Simulation summary

We ran DFT (PBEsol) on LuAgSe2 (P-421m, #113) and found that its bulk modulus is 62 GPa.